Calculated properties

Within revPBE, Cu2O (Pn-3m) (remark: doubtful: it includes the strain energy of another functional's geometry) is found to have a formation energy of -0.26 eV per atom. As measured, it has a formation enthalpy of -168.6 kJ/mol (cuprite, 298 K).
PtPdSi2 (Pmn2_1) was studied in PBE, where its volume equals 15.2 Å³ per atom.